Simulation summary

Task: estimate the r²SCAN+rVV10 with HSE06 band edges result for Fm-3m YP(100) on R3m MoS2(0001) (remark: this method failed a lab check: a barrier's change between two metals on one substrate).
Answer: Schottky barrier height for electrons 0.298 eV and Schottky barrier height for holes 1.11 eV

Task: estimate the r²SCAN+rVV10 result for the 2D heterostructure Mo₀.₂₅W₀.₇₅Se₂/PtTeSe.
Answer: interface binding energy 16.1 meV/Å², interfacial distance 3.44 Å and interfacial dipole -0.109 eV